crystal & space group & functional & remark & ΔHf [eV per atom] & observed \\
\hline
Co3Ni5 & I-4m2 & MACE-MPA-0 (machine-learned potential) & - & 0.00 & - \\
ZrMnCoSn & F-43m & PET-OMat-S (machine-learned potential) & - & -0.22 & - \\
CoAu2SnIn & P3m1 & MACE-MPA-0 (machine-learned potential) & - & 0.00 & - \\
MgNi5Sn & P4/mmm & LAK & doubtful: it includes the strain energy of another functional's geometry & 0.13 & - \\
Ni2CuAl4 & R-3m & r²SCAN & - & -0.50 & - \\
ScIn4 & P21/m & HSE & doubtful: it includes the strain energy of another functional's geometry & -0.24 & - \\
RuAuF6 & P-31c & GGA-PBEsol & - & -1.36 & - \\
calcium metaborate & I4/m & HSE & - & -2.70 & CaB2O4 (orthorhombic): formation enthalpy = -2077 kJ/mol (298 K) \\
CeWO4 & C2/c & HSE & doubtful: it includes the strain energy of another functional's geometry & -2.81 & - \\
MgYNi4 & F-43m & PET-OMat-S (machine-learned potential) & - & -0.40 & - \\
SrPt2GaAl & I-4m2 & r²SCAN & - & -0.98 & - \\
La3Cd2Sn2 & Immm & vdW-DF & doubtful: it includes the strain energy of another functional's geometry & -0.53 & - \\
NiAu2Cu5 & Pmmm & r²SCAN & - & 0.03 & - \\
ScAu6Bi & P4/mmm & r²SCAN & - & -0.24 & - \\
Ti8W & I4/mmm & PET-OMAD-S (machine-learned potential) & - & 0.08 & - \\
Sr2FeCuP2 & P-6m2 & PET-OMat-S (machine-learned potential) & not the ground state & -0.65 & - \\
ordered Ta0.75Nb0.25Ru & I4/mmm & HSE & doubtful: it includes the strain energy of another functional's geometry & -0.46 & - \\
TaCrIr6 & P4/mmm & LDA & - & -0.40 & - \\
ordered In0.2Ga0.8Sb & Imm2 & OFR2 & doubtful: it includes the strain energy of another functional's geometry & -0.17 & - \\
Ba2CaMoO6 & C2/m & LAK & doubtful: it includes the strain energy of another functional's geometry & -3.01 & - \\
Fe3Pt2Ni5 & P4/mmm & LDA & - & -0.02 & - \\
ordered Hf0.5Zr0.5C & P4/mmm & LDA & doubtful: it includes the strain energy of another functional's geometry & -0.99 & - \\
Y2ScGaN4 & Pmm2 & HSE & - & -1.40 & - \\
Be3Zn3S4Te2 & P3m1 & BEEF-vdW & - & -0.69 & - \\